First-principles data

We ran PBE+D3(BJ) on S-site Br in hexagonal TiMoS2Se2 (space group P-6m2, hexagonal) (1-in-8 replacement) and found that its lattice constant a is 3.299 Å, its lattice constant c is 12.31 Å, its mean distance from the doped site to its 3 nearest neighbours is 2.643 Å and its change in volume per atom is 2.460 %. When a neutral Ru-on-Ir antisite defect (site 1 of 2) in orthorhombic RuIr3O8 (space group Cmmm, orthorhombic) (cell size N_atoms = 24) is calculated with DFT-PBE, the density of states within about 0.4 eV of the Fermi level is 0.509 states/eV per atom.